Q: What does HSE06-D3(BJ)//r2SCAN+rVV10 give for the ligand transfer F* + SiH2Cl2 → Cl* + SiH2FCl, which hands Cl to a top Al atom (originally bonded to 3 O and 3 F) on α-Al2O3(0001) slab with a fluorinated surface holding 15.3 F per nm² (1.37 nm² cell) (remark: not checked against measurements)?
A: The adsorption energy before reaction (negative if bound) is -0.38 eV and the reaction energy (from the separated reactants to the separated products, in the surface's lowest form found) is 0.59 eV.

Q: What does r2SCAN give for an O atom (bonded to 1 In and 2 Ga; 3.94 Å from the defect) at an O vacancy holding one H (charge +1; as H on metal; the missing O was bonded to 1 In and 2 Ga; nearest metals Ga at 1.7 Å, In at 2.1 Å, Ga at 2.3 Å, Ga at 3.2 Å and Ga at 3.4 Å) in amorphous In-Ga oxide (In:Ga = 1:5) (remark: such values missed their lab check; a learned potential made the glass; the sign means little, as η is near 1)?
A: The quadrupole coupling C_Q of ¹⁷O is -4.83 MHz and the field-gradient asymmetry η is 0.96.

Task: estimate the rev-vdW-DF2//r2SCAN+rVV10 result for C2H6 adsorbed on hydroxylated β-Ga2O3(010), with 5.8 terminal OH and 5.8 bridging OH per nm² (coverage 0.73 per nm², intact) (remark: not checked against measurements).
Answer: adsorption energy (negative if bound) -0.27 eV

Q: What does rev-vdW-DF2//r2SCAN+rVV10 give for the reaction Mg(C5H5)2(g) + H* → MgC5H5* + C5H6(g) (exchange with a surface group; the molecule's C atom bonds to the surface group's H atom, and the rest of the molecule stays on the surface) at a surface N atom on H-covered (000-1) surface of AlN (H on three top atoms in four, 1.00 nm² cell) (remark: not checked against measurements)?
A: The adsorption energy before reaction (negative if bound) is -0.90 eV, the reaction energy (from the separated reactants to the adsorbed products, before desorption) is -0.65 eV and the desorption energy of the gaseous product is 0.58 eV.